Calculated properties

Formula; System; Functional; Remark; Result
hydroxylated monoclinic HfO2(001), with 7.6 bridging OH per nm², then modified (OH replaced by Cl: 5.7 per nm²); recoil ejection of HfCl from the surface, kick along the outward normal to the group HfCl as a whole with ligands that it shared with its neighbours, which has 4 Hf-O, 1 Hf-Cl and 1 Cl-Hf bonds to the surface and whose Hf lies 2.52 Å below the highest atom, 1.06 nm² cell at 0 K; RPBE on r2SCAN geometries; not checked against measurements; unrelaxed binding energy of HfCl (cost of removal as a neutral unit, all atoms fixed) 16.69 eV
initially clean Mo(100) surface with F at a coverage of 7.6 × 10¹⁴ cm⁻²; recoil ejection of MoF from the surface, kick along the outward normal to the group MoF as a whole with ligands that it shared with its neighbours, which has 8 Mo-Mo and 1 F-Mo bonds to the surface and whose Mo lies 1.60 Å below the highest atom, 0.79 nm² cell at 0 K; RPBE on r2SCAN geometries; the same calculation in r2SCAN missed its lab check on differences between elements' cohesive energies; unrelaxed binding energy of MoF (cost of removal as a neutral unit, all atoms fixed) 6.40 eV